Computed values

Cd2Hg2MgZn5Se10 (space group Pm) | r2SCAN50 (remark: doubtful: it includes the strain energy of another functional's geometry) | ΔH_mix relative to CdHgZn3Se5 (R3m) and CdHgMg3Se5 (R3m) 2.849 meV per atom